DFT results

PBE+U run on Ba3VF10 in Cmcm finished: calculated band gap on the k-point mesh, which may exceed the true gap (0 if below 0.1 eV) = 2.60 eV
PET-OMat-S (machine-learned potential) run on NbTi in Pm-3m finished: V/N = 17.5 Å3/atom
r²SCAN+rVV10 run on ZrWAg2S4 in P3m1, under an applied pressure of 1 GPa finished: calculated E_g = 0.00 eV
GFN1-xTB (tight binding) run on W2Mo2Se7Te in Pm, +1.5% biaxial strain in the (100) plane, other dimensions held (remark: doubtful: it relaxed to a cell whose proportions differ from the given one's by over 8%) finished: calculated E_g = 0.87 eV
r²SCAN run on Nb2HfO6 in P4_2/mnm finished: volumetric mass density = 7.042 g cm⁻³, average nearest-neighbour interatomic distance = 2.009 Å, unit-cell parameter a = 4.904 Å, c-axis lattice parameter = 9.028 Å, mean distance d_avg of the 6 nearest atoms from the Hf site = 2.069 Å
GGA-PBEsol run on HfZrSe2Te2, two-dimensional structure (remark: doubtful) finished: mean density of states in a window of roughly ±0.2 eV centred on E_F = 0.189 states/eV per atom
GGA-PBE run on CrFe11Si4 in R-3m finished: maximum local spin moment = 2.580 Bohr magnetons
GGA-PBE run on MgHgS2 in R3m finished: calculated E_g = 0.80 eV
rev-vdW-DF2 run on AgSb2AlS5 in P3m1 finished: V/N = 20.9 Å3/atom
GGA-PBEsol run on YScAlN3 in P3m1 finished: Hill shear modulus = 122.8 GPa, Hill Young's modulus E_H = 306.5 GPa, C11 = 372.0 GPa, C12 = 131.2 GPa, C13 = 97.92 GPa
r²SCAN run on W3Mo5N8 in P3m1 finished: mean density of states in a window of roughly ±0.4 eV centred on E_F = 0.352 states/eV per atom
GGA-PBE run on ZrSiC2 in P3m1, under an applied pressure of 3 GPa finished: calculated E_g = 0.15 eV
GGA-PBE run on CdBeSeTe in P3m1 finished: heat of formation = -0.48 eV per atom
WC run on ZrSnO4 in Cmmm finished: hole eff. mass (directional harmonic avg.) = 1.708 m0
PBE+U run on CdCoMnO4 in Pmmn finished: V/N = 12.0 Å3/atom
PET-OMat-S+D3(BJ) (machine-learned potential) run on In4Se3S in P3m1 finished: V/N = 28.7 Å3/atom